Simulation summary

Formula  Space group  System  Method  Remark  Result
Ga3TlAu2  #42  -  PET-OMAD-S (machine-learned potential)  doubtful: the cell and its end members may not have kept one structure  formation energy referenced to the I4/mcm phases of AuTl2 and AuGa2 34.21 meV atom⁻¹
Al2Ga3P5(11-20)  #160  film thickness 3.9 Å  PBEsol  -  electron affinity 3.84 eV